reduction [NiF4(H2O)2]⁻ + e⁻ → [NiF4(H2O)2]²⁻ in water
functional: r²SCAN-D4/SMD//B3LYP-D4 with 12 explicit outer waters
remark: the method's mean absolute error on like measurements is 0.30 V; a species may have a lower form
standard reduction potential vs SHE: 1.65 V

aqueous half-reaction [TeOF4(OH)]⁻ + 2 H⁺ + 2 e⁻ ⇌ [TeF4(OH)]⁻ + H2O
functional: LC-ωPBE-D3(BJ)/SMD//B3LYP-D4 with no outer waters
remark: the same calculation in ωB97M-V/SMD missed its lab check; the method's mean absolute error on like measurements is 0.44 V
standard reduction potential vs SHE: 1.24 V

reduction of aqueous [TiF3(OH)(H2O)2] by one electron and one H⁺ to give [TiF3(H2O)3]
functional: ωB97M-V/SMD//B3LYP-D4 with no outer waters
remark: this method missed its lab check; the method's mean absolute error on like measurements is 0.49 V
standard reduction potential vs SHE: -0.07 V

[WOF3(OH)(H2O)]/[WOF3(OH)(H2O)]⁻ half-cell couple (aq)
functional: PBE0-D3(BJ)/SMD//B3LYP-D4 with 12 explicit outer waters
remark: the method's mean absolute error on like measurements is 0.19 V
standard reduction potential vs SHE: -0.42 V

the aqueous half-reaction [VOF(OH)(H2O)3]⁺ + e⁻ ⇌ [VOF(OH)(H2O)3]
functional: ωB97M-V/SMD//B3LYP-D4 with no outer waters and a literature proton hydration energy
remark: this method missed its lab check; the method's mean absolute error on like measurements is 0.49 V
standard reduction potential vs SHE: 1.29 V

aqueous [Cu(C8H4O4)(H2O)4]/[Cu(C8H4O4)(H2O)2]⁻ couple with release of 2 H2O, ligand, in any protonation state: phthalate
functional: ωB97M-V/SMD//B3LYP-D4 with 12 explicit outer waters
remark: the method's mean absolute error on like measurements is 0.19 V
standard reduction potential vs SHE: 0.04 V

the aqueous half-reaction [Ni(NH3)(H2O)5]³⁺ + e⁻ ⇌ [Ni(NH3)(H2O)5]²⁺
functional: ωB97M-V/SMD//B3LYP-D4 with 12 explicit outer waters
remark: the method's mean absolute error on like measurements is 0.19 V
standard reduction potential vs SHE: 2.57 V

the aqueous half-reaction [VOF2(H2O)3] + e⁻ ⇌ [VF2(OH)2(H2O)2]⁻
functional: PBE0-D3(BJ)/SMD//B3LYP-D4 with no outer waters and a literature proton hydration energy
remark: the same calculation in ωB97M-V/SMD missed its lab check; the method's mean absolute error on like measurements is 0.38 V
standard reduction potential vs SHE: -0.28 V

aqueous [Cu(C7H4O3)(H2O)4]/[Cu(C7H5O3)(OH)]⁻ couple with release of 3 H2O, ligand, in any protonation state: salicylate
functional: PBE0-D3(BJ)/SMD//B3LYP-D4 with 12 explicit outer waters
remark: the method's mean absolute error on like measurements is 0.19 V
standard reduction potential vs SHE: -0.06 V

the aqueous half-reaction [TiOF4]²⁻ + H2O + H⁺ + e⁻ ⇌ [TiF4(OH)(H2O)]²⁻
functional: ωB97M-V/C-PCM//B3LYP-D4 with no outer waters
remark: the same calculation in ωB97M-V/SMD missed its lab check
standard reduction potential vs SHE: -0.62 V

the aqueous half-reaction [WOF4(H2O)]⁻ + e⁻ ⇌ [WF4(OH)2]²⁻
functional: PBE0-D3(BJ)/SMD//B3LYP-D4 with no outer waters and a literature proton hydration energy
remark: the same calculation in ωB97M-V/SMD missed its lab check; the method's mean absolute error on like measurements is 0.38 V
standard reduction potential vs SHE: -1.44 V

electrode reaction [Cu(C6H5N3)2(H2O)4]²⁺ + e⁻ = [Cu(C6H5N3)2(H2O)]⁺ + 3 H2O in aqueous solution, ligand, in any protonation state: benzotriazole
functional: ωB97M-V/C-PCM//B3LYP-D4 with no outer waters and a literature proton hydration energy
remark: the same calculation in ωB97M-V/SMD missed its lab check
standard reduction potential vs SHE: 0.97 V

aqueous half-reaction [WOF5(OH)]²⁻ + H⁺ + e⁻ ⇌ [WOF5]²⁻ + H2O
functional: r²SCAN-D4/SMD//B3LYP-D4 with 12 explicit outer waters
remark: the method's mean absolute error on like measurements is 0.30 V
standard reduction potential vs SHE: -0.12 V

electrode reaction [Cu(C2H6O2)(H2O)5]²⁺ + e⁻ = [Cu(C2H6O2)(H2O)2]⁺ + 3 H2O in aqueous solution, ligand, in any protonation state: ethylene glycol
functional: PBE0-D3(BJ)/SMD//B3LYP-D4 with 12 explicit outer waters
remark: the method's mean absolute error on like measurements is 0.19 V; a species often fell apart among outer waters
standard reduction potential vs SHE: 0.40 V

aqueous half-reaction [Cu(NH3)(H2O)5]³⁺ + e⁻ ⇌ [Cu(NH3)(H2O)4]²⁺ + H2O
functional: ωB97M-V/SMD//B3LYP-D4 with no outer waters and a literature proton hydration energy
remark: this method missed its lab check; the method's mean absolute error on like measurements is 0.49 V
standard reduction potential vs SHE: 3.52 V

the aqueous half-reaction [TiOCl(H2O)4]⁺ + H⁺ + e⁻ ⇌ [TiCl(OH)(H2O)4]⁺
functional: LC-ωPBE-D3(BJ)/SMD//B3LYP-D4 with no outer waters
remark: the same calculation in ωB97M-V/SMD missed its lab check; the method's mean absolute error on like measurements is 0.44 V
standard reduction potential vs SHE: 0.36 V